| Crystal | System | Method | Remark | Result |
|---|---|---|---|---|
| gas-phase oxidative-addition pathway from Pt(CH₂CHCH₂)₂ + HI to PtH(CH₂CHCH₂)₂I | - | PW6B95-D3(BJ)//ωB97X-D3(BJ) | the same calculation in ωB97M-V missed its lab check on transition metals' reaction enthalpies; a species has a lower, rearranged form | enthalpy change from reactants to products at 298 K -21.9 kJ mol⁻¹ |
| gas-phase reaction Al(CH3CH(CH2)CH3)2Cp → AlH(CH3CH(CH2)CH3)Cp + CH3C(CH2)CH3 | - | optB88-vdW//PBE0-D3(BJ) | the same calculation in ωB97M-V missed its lab check | molar enthalpy of reaction at 298 K 93.2 kJ mol⁻¹ |
| the gas-phase reaction NiF2 + NH3 → NiF(NH2) + HF | - | PBE0-D3(BJ) | not checked against measurements | reaction enthalpy change, ΔH_rxn (298 K) 29.5 kJ mol⁻¹; reaction entropy ΔSr (298 K, 1 bar) 5 J/(mol K) |
| the gas-phase reaction Al(CH3CH(CH2)CH3)I2 → AlI2 + CH3CH(CH2)CH3 | - | ωB97M(2)//PBE0-D3(BJ) | not checked against measurements | molar enthalpy of reaction at 298 K 325.8 kJ mol⁻¹ |
| the gas-phase reaction ZrBr4 → ZrBr3 + Br | - | ωB97M(2)//PBE0-D3(BJ) | not checked against measurements | molar enthalpy of reaction at 298 K 406.5 kJ mol⁻¹ |
| the gas-phase reaction Si(CH3)3(OCH3) + B(OH)(OSiH3)2 → Si(CH3)3(OB(OSiH3)2) + CH3OH | second reactant: a molecular model of boron's hydroxyl; surface modeled: silica | PW6B95-D3(BJ)//ωB97X-D3(BJ) | not checked against measurements | enthalpy change from reactants to products at 298 K -11.1 kJ mol⁻¹ |
| gas-phase reaction Sb(vinyl)3 → SbH(vinyl)2 + C2H2 | - | ωB97M-V//PBE0-D3(BJ) | not checked against measurements | reaction enthalpy change, ΔH_rxn (298 K) 158.3 kJ mol⁻¹; reaction Gibbs energy, ΔrG, at T = 298 K and p = 1 bar 115 kJ mol⁻¹; reaction Gibbs energy, ΔrG, at T = 500 K and p = 1 bar 84 kJ mol⁻¹; reaction Gibbs energy, ΔrG, at T = 700 K and p = 1 bar 53 kJ mol⁻¹ |
| gas-phase reaction HfCpCl3 + B(OH)(OSiH3)2 → Hf(OB(OSiH3)2)CpCl2 + HCl | second reactant: a molecular model of boron's hydroxyl; surface modeled: silica | PW6B95-D3(BJ)//ωB97X-D3(BJ) | not checked against measurements | enthalpy change from reactants to products at 298 K 12.2 kJ mol⁻¹ |
| gas-phase reaction MoOF4 + Si(OOH)(OSiH3)3 → Mo(OOSi(OSiH3)3)(OH)F4 | second reactant: a molecular model of a hydroperoxide; surface modeled: silica | r2SCAN-D4//ωB97X-D3(BJ) | not checked against measurements | enthalpy change from reactants to products at 298 K -16.7 kJ mol⁻¹ |
| gas-phase reaction ZnH(SH) → Zn + H2S | - | PBE0-D3(BJ) | not checked against measurements | reaction enthalpy change, ΔH_rxn (298 K) 77.4 kJ mol⁻¹; reaction entropy ΔSr (298 K, 1 bar) 98 J/(mol K) |
| the gas-phase reaction SiH3(StBu) → SiH2 + tBuSH | - | ωB97M-V//PBE0-D3(BJ) | not checked against measurements | reaction enthalpy change, ΔH_rxn (298 K) 270.3 kJ mol⁻¹; reaction Gibbs energy, ΔrG, at T = 298 K and p = 1 bar 224 kJ mol⁻¹; reaction Gibbs energy, ΔrG, at T = 500 K and p = 1 bar 191 kJ mol⁻¹; reaction Gibbs energy, ΔrG, at T = 700 K and p = 1 bar 159 kJ mol⁻¹ |
| the gas-phase reaction MoO2Br2 → MoO2Br + Br | - | ωB97M(2)//PBE0-D3(BJ) | not checked against measurements | molar enthalpy of reaction at 298 K 354.9 kJ mol⁻¹ |
| formation of Zn(SiCl₃)Cl from ZnCl₂ and SiCl₂ via gas-phase insertion | - | PBE0-D3(BJ)//ωB97X-D3(BJ) | - | enthalpy change from reactants to products at 298 K -156.6 kJ mol⁻¹ |
| gas-phase conversion of MoO₂Cl₂ to MoO₂ClI via protonolysis by HI with release of HCl | - | PBE0-D3(BJ)//ωB97X-D3(BJ) | the same calculation in ωB97M-V missed its lab check on transition metals' reaction enthalpies | enthalpy change from reactants to products at 298 K -3.2 kJ mol⁻¹ |
| gas-phase reaction ReF6 + NH3 → ReF5(NH2) + HF | - | PBE0-D3(BJ) | not checked against measurements; spin-orbit coupling is treated only roughly | reaction enthalpy change, ΔH_rxn (298 K) -23.0 kJ mol⁻¹; reaction entropy ΔSr (298 K, 1 bar) -4 J/(mol K) |
| gas-phase reaction Si(CH3)2(N(CH3)2)2 + C6H5OH → Si(CH3)2(OC6H5)(N(CH3)2) + HN(CH3)2 | second reactant: a molecular model of a phenolic hydroxyl; surface modeled: an oxidised carbon mask, or a resist | PBE0-D3(BJ)//ωB97X-D3(BJ) | not checked against measurements | enthalpy change from reactants to products at 298 K -46.6 kJ mol⁻¹ |
| gas-phase reaction Mo(CH2CHCH2)4 → Mo(CH2CHCH2)3 + CH2CHCH2 | - | ωB97M(2)//PBE0-D3(BJ) | not checked against measurements; far from the other functionals | molar enthalpy of reaction at 298 K 241.1 kJ mol⁻¹ |
| gas-phase reaction Bi(NEtMe)3 + NH3 → Bi(NH2)(NEtMe)2 + HNEtMe | - | PBE0-D3(BJ) | not checked against measurements | reaction enthalpy change, ΔH_rxn (298 K) 4.9 kJ mol⁻¹; reaction entropy ΔSr (298 K, 1 bar) 41 J/(mol K) |
| the gas-phase addition MoOCl4 + BCl3 → Mo(BCl2O)Cl5 | - | ωB97M-V//ωB97X-D3(BJ) | not checked against measurements | enthalpy change from reactants to products at 298 K 48.2 kJ mol⁻¹; Gibbs free energy of the products relative to the reactants at 100 °C and 1 bar 105.1 kJ mol⁻¹; Gibbs free energy of the products relative to the reactants at 200 °C and 1 bar 121.8 kJ mol⁻¹; Gibbs free energy of the products relative to the reactants at 300 °C and 1 bar 138.6 kJ mol⁻¹; Gibbs free energy of the products relative to the reactants at 400 °C and 1 bar 155.4 kJ mol⁻¹ |
| the gas-phase oxidative addition IrCl(CO)3 + SiH4 → IrH(SiH3)Cl(CO)3 | - | r2SCAN-D4//ωB97X-D3(BJ) | the same calculation in ωB97M-V missed its lab check on transition metals' reaction enthalpies | enthalpy change from reactants to products at 298 K -50.4 kJ mol⁻¹ |
| vapor-phase conversion of Cu(acac)2 and Zn(C₂H₅)₂ into Cu(C₂H₅)(acac) and Zn(C₂H₅)(acac) via exchange of ligands | acac: acetylacetonate | PW6B95-D3(BJ)//ωB97X-D3(BJ) | not checked against measurements | enthalpy change from reactants to products at 298 K 13.4 kJ mol⁻¹ |
| gas-phase reaction MgCp2 + HF → MgCpF + CpH | - | CCSD(T)//PBE0-D3(BJ) | not checked against measurements | reaction enthalpy change, ΔH_rxn (298 K) -26.6 kJ mol⁻¹ |
| gas-phase oxidative addition RhCp + H2O → RhHCp(OH) | - | PW6B95-D3(BJ)//ωB97X-D3(BJ) | the same calculation in ωB97M-V missed its lab check on transition metals' reaction enthalpies | enthalpy change from reactants to products at 298 K -93.1 kJ mol⁻¹ |
| gas-phase reaction SiH3N(C(CH3)(NCH(CH3)2))(CH(CH3)2) → HiPr-amd + SiH2 | HiPr-amd: N,N'-diisopropylacetamidine | rev-vdW-DF2//PBE0-D3(BJ) | not checked against measurements | molar enthalpy of reaction at 298 K 261.0 kJ mol⁻¹ |